Simulation summary

freestanding ZrO₂ membrane with (110) faces and 8 cation layers, derived from the monoclinic P21/c polymorph, 2 H₂O adsorbed on each surface per 39 Å² cell by r2SCAN+rVV10 (remark: not checked against measurements) -> mean bond length of H2O bound to 1 cation (at the surface) 2.27 Å, mean Bader charge of H2O bound to 1 cation (at the surface) 0.01 e